DFT results

Q: What does r²SCAN give for tetragonal YPt7Sn2Ge2 (space group I4/mmm, No. 139)?
A: The reflectance (450 nm) is 58 %, the reflectance (550 nm) is 54 %, the reflectance (633 nm) is 54 % and the reflectance (650 nm) is 54 %.

Q: What does r²SCAN give for tetragonal BaAg2SnGe (space group P4/nmm, No. 129)?
A: The reflectance (450 nm) is 41 %, the reflectance (550 nm) is 39 %, the reflectance (633 nm) is 50 % and the reflectance (650 nm) is 51 %.

Q: What does r²SCAN give for orthorhombic BaSr5In6 (space group Cmmm, No. 65)?
A: The reflectance (450 nm) is 63 %, the reflectance (550 nm) is 58 %, the reflectance (633 nm) is 58 % and the reflectance (650 nm) is 60 %.

Q: What does r²SCAN give for tetragonal Mg2AgSn (space group P4/mmm, No. 123)?
A: The reflectance (450 nm) is 73 %, the reflectance (550 nm) is 84 %, the reflectance (633 nm) is 77 % and the reflectance (650 nm) is 78 %.

Q: What does r²SCAN give for orthorhombic Ba3In9Sn2 (space group Immm, No. 71)?
A: The reflectance (450 nm) is 63 %, the reflectance (550 nm) is 62 %, the reflectance (633 nm) is 62 % and the reflectance (650 nm) is 62 %.

Task: estimate the r²SCAN result for Ca2Pd4Si3 (space group Cmce).
Answer: reflectance (450 nm) 46 %, reflectance (550 nm) 58 %, reflectance (633 nm) 59 % and reflectance (650 nm) 59 %

Task: estimate the r²SCAN result for VPN3 (space group Amm2).
Answer: reflectance (450 nm) 27 %, reflectance (550 nm) 27 %, reflectance (633 nm) 29 % and reflectance (650 nm) 30 %

Q: What does r²SCAN give for Nb3Ir2Pd (space group P4/mmm)?
A: The reflectance (450 nm) is 57 %, the reflectance (550 nm) is 59 %, the reflectance (633 nm) is 57 % and the reflectance (650 nm) is 57 %.

Q: What does r²SCAN give for Mg4Ag3Zn2 (space group C2/m)?
A: The reflectance (450 nm) is 79 %, the reflectance (550 nm) is 79 %, the reflectance (633 nm) is 77 % and the reflectance (650 nm) is 77 %.

Task: estimate the r²SCAN result for CaMn2C2 (space group I4/mmm).
Answer: reflectance (450 nm) 30 %, reflectance (550 nm) 40 %, reflectance (633 nm) 44 % and reflectance (650 nm) 44 %

Task: estimate the r²SCAN result for monoclinic La4Ru3C5 (space group C2/m, No. 12).
Answer: reflectance (450 nm) 44 %, reflectance (550 nm) 44 %, reflectance (633 nm) 48 % and reflectance (650 nm) 48 %

Q: What does r²SCAN give for hexagonal LaCuAl (space group P-62m, No. 189)?
A: The reflectance (450 nm) is 56 %, the reflectance (550 nm) is 60 %, the reflectance (633 nm) is 59 % and the reflectance (650 nm) is 59 %.

Task: estimate the r²SCAN+rVV10 result for SeBr2 (space group Fd-3m).
Answer: reflectance (450 nm) 21 %, reflectance (550 nm) 34 %, reflectance (633 nm) 41 % and reflectance (650 nm) 39 %

Q: What does r²SCAN give for Mg3Pd12Au (space group P4/mmm)?
A: The reflectance (450 nm) is 60 %, the reflectance (550 nm) is 60 %, the reflectance (633 nm) is 63 % and the reflectance (650 nm) is 64 %.

Task: estimate the r²SCAN result for rhombohedral Sr2Rh5Zn12 (space group R-3m, No. 166).
Answer: reflectance (450 nm) 54 %, reflectance (550 nm) 54 %, reflectance (633 nm) 55 % and reflectance (650 nm) 57 %

Q: What does r²SCAN give for trigonal Sc3CuGa2 (space group P-3m1, No. 164)?
A: The reflectance (450 nm) is 48 %, the reflectance (550 nm) is 50 %, the reflectance (633 nm) is 52 % and the reflectance (650 nm) is 52 %.

Q: What does r²SCAN give for monoclinic Ni8GaAs2 (space group C2/m, No. 12)?
A: The reflectance (450 nm) is 49 %, the reflectance (550 nm) is 57 %, the reflectance (633 nm) is 59 % and the reflectance (650 nm) is 59 %.

Task: estimate the r²SCAN+rVV10 result for tetragonal BaSrMg2Bi4 (space group I4mm, No. 107).
Answer: reflectance (450 nm) 42 %, reflectance (550 nm) 31 %, reflectance (633 nm) 23 % and reflectance (650 nm) 22 %

Q: What does r²SCAN give for monoclinic SrAu4 (space group C2/m, No. 12)?
A: The reflectance (450 nm) is 51 %, the reflectance (550 nm) is 53 %, the reflectance (633 nm) is 59 % and the reflectance (650 nm) is 59 %.

Q: What does r²SCAN give for monoclinic Hf2NiSi2 (space group C2/m, No. 12)?
A: The reflectance (450 nm) is 43 %, the reflectance (550 nm) is 50 %, the reflectance (633 nm) is 51 % and the reflectance (650 nm) is 51 %.

Q: What does r²SCAN give for tetragonal ScGa2Sn (space group P4/mmm, No. 123)?
A: The reflectance (450 nm) is 63 %, the reflectance (550 nm) is 71 %, the reflectance (633 nm) is 70 % and the reflectance (650 nm) is 70 %.

Task: estimate the r²SCAN result for orthorhombic MgAg2In2 (space group Pmmn, No. 59).
Answer: reflectance (450 nm) 73 %, reflectance (550 nm) 67 %, reflectance (633 nm) 65 % and reflectance (650 nm) 65 %

Q: What does r²SCAN+rVV10 give for monoclinic AuGaTe4 (space group C2/m, No. 12)?
A: The reflectance (450 nm) is 65 %, the reflectance (550 nm) is 68 %, the reflectance (633 nm) is 67 % and the reflectance (650 nm) is 67 %.

Task: estimate the r²SCAN result for orthorhombic YScPd (space group Pnma, No. 62).
Answer: reflectance (450 nm) 42 %, reflectance (550 nm) 48 %, reflectance (633 nm) 53 % and reflectance (650 nm) 54 %